[r2SCAN+rVV10] θ-TaN(0001) capped by a complete NH layer in place of the next N plane, reaction N-H* + Hf(NMe2)4 → N-Hf(NMe2)3* + HNMe2 (first ligand exchange), 0.89 nm² slab cell (remark: its electronic state is in doubt): d_Hf-N (new bond, final state) = 2.21 angstrom